Simulation summary

c-Si, gold-tellurium pair (Au_Si–Te_Si), charge +1, spin 1, about C3v symmetry, nucleus: Si with 4 Si at 2.34 to 2.36 Å, 5.79 Å from the atom with the most spin, mean of 3 alike by DFT-HSE06 (remark: the ground state is unsure) → local spin population from Voronoi analysis 0.020 electrons, s contribution to the site's PAW-sphere spin magnetisation 0.001 electrons, p-orbital spin population in the atom's PAW sphere 0.009 electrons, d-projected spin magnetization within the atom's PAW sphere 0.001 electrons
β-Ga2O3, carbon-calcium pair (C_O–Ca_Ga), charge 0, spin 1/2, on the O site with 3 Ga at a mean 1.91 Å and the Ga site with 6 O at a mean 2.00 Å, about C1 symmetry, nucleus: C with 1 O at 1.42 Å, 2 Ga at 1.95 to 2.06 Å and 1 Ca at 2.58 Å, part of the defect and with the most spin by r2SCAN on HSE06 geometries → local spin population from Voronoi analysis 0.715 electrons
4H-SiC (P63mc), Al on Si's site next to interstitial F, 4H polytype, charge -1, spin 1/2, on the hexagonal site of Si, about C1 symmetry, nucleus: C with 4 Si at 1.87 to 1.89 Å, 2.81 Å from the atom with the most spin by r2SCAN on HSE06 geometries (remark: this charge is never the stable one) → local spin population from Voronoi analysis 0.059 electrons
monoclinic ZrO2 (P21/c), rhodium atom occupying a zirconium lattice site (Rh_Zr), charge -2, spin 1/2, about C1 symmetry, nucleus: Zr with 7 O at 1.98 to 2.27 Å, 3.26 Å from the atom with the most spin by DFT-HSE06 (remark: this charge is never the stable one) → local spin population from Voronoi analysis 0.002 electrons, d-projected spin magnetization within the atom's PAW sphere 0.002 electrons
w-AlN, titanium-zirconium pair (Ti_Al–Zr_Al), charge +1, spin 1/2, about Cs symmetry, nucleus: Ti with 4 N at 1.94 to 2.07 Å, part of the defect and with the most spin by r2SCAN on HSE06 geometries → local spin population from Voronoi analysis 0.746 electrons
monoclinic HfO2, magnesium-nitrogen pair (Mg_Hf–N_O), charge 0, spin 1/2, on the O site with 3 Hf at a mean 2.08 Å, about C1 symmetry, nucleus: Hf with 6 O at 2.04 to 2.27 Å and 1 N at 2.24 Å, 2.24 Å from the atom with the most spin by DFT-HSE06 → local spin population from Voronoi analysis -0.004 electrons, s contribution to the site's PAW-sphere spin magnetisation -0.001 electrons, p-orbital spin population in the atom's PAW sphere -0.001 electrons, d-projected spin magnetization within the atom's PAW sphere -0.005 electrons
A-La2O3, nitrogen-yttrium pair (N_O–Y_La), charge 0, spin 1/2, on the O site with 6 La at a mean 2.73 Å, about Cs symmetry, nucleus: La with 6 O at 2.36 to 2.76 Å and 1 N at 2.77 Å, 2.77 Å from the atom with the most spin, mean of 2 alike by DD-PBE0 on HSE06 geometries → local spin population from Voronoi analysis 0.009 electrons
diamond-cubic Ge, indium-vacancy pair (In_Ge–V_Ge), at the measured lattice, charge 0, spin 1/2, about C2h symmetry, nucleus: Ge with 4 Ge at 2.45 to 2.46 Å, 6.34 Å from the atom with the most spin, mean of 2 alike by DD-PBE0 on HSE06 geometries (remark: probably depends on the cell's size; sensitive to the k-mesh) → local spin population from Voronoi analysis 0.005 electrons
alpha-GaN, cadmium-manganese pair (Cd_Ga–Mn_Ga), charge +1, spin 1, about Cs symmetry, nucleus: Mn with 4 N at 1.74 to 1.83 Å, part of the defect and with the most spin by PBEsol on HSE06 geometries → local spin population from Voronoi analysis 1.758 electrons
rutile SnO2 (P42/mnm), N on O's site next to N on O's site, charge 0, spin 1, about C2h symmetry, nucleus: Sn with 5 O at 2.03 to 2.08 Å and 1 N at 2.10 Å, 2.1 Å from the atom with the most spin, mean of 2 alike by r2SCAN on HSE06 geometries → local spin population from Voronoi analysis -0.006 electrons
zircon-type HfSiO4, lanthanum-vacancy pair (La_Hf–V_O), charge 0, spin 1/2, about Cs symmetry, nucleus: Si with 3 O at 1.61 to 1.62 Å, with the most spin by PBEsol on HSE06 geometries (remark: this charge is never the stable one) → local spin population from Voronoi analysis 0.515 electrons
alpha-Al2O3 (R-3c), gallium-silicon pair (Ga_Al–Si_Al), charge 0, spin 1/2, about C3 symmetry, nucleus: Al with 6 O at 1.83 to 2.00 Å, 3.77 Å from the atom with the most spin, mean of 3 alike by r2SCAN on HSE06 geometries (remark: this charge is never the stable one) → local spin population from Voronoi analysis 0.002 electrons